1. N DB (two Si backbonds) + F near the Si3N4/Si(001) interface, distance from interface 1 into the amorphous Si3N4: 0.4 Å: DFT (r2SCAN) (remark: one site in one model; the defect moves or rebonds away from this site; the site was built around H, so may be tight; a lower structure may be missing; its depth differs with its charge; not checked against measurements) passivation reaction energy (negative if exothermic) exchanging atoms with F2 molecules (Fermi level at mid-gap of Si) 0.16 eV, passivation reaction energy (negative if exothermic) from HF, releasing 1/2 H2 (Fermi level at mid-gap of Si) 2.98 eV